Calculated properties

We ran vdW-DF2 on 2,2,6,6-tetramethyl-3,5-heptanedione (enol) adsorbed on bare Ru(0001) (not dissociated, surface concentration 0.63E14 cm-2) and found that its shortest bond length between an C atom of the adsorbate and an Ru atom of the surface is 2.22 angstrom.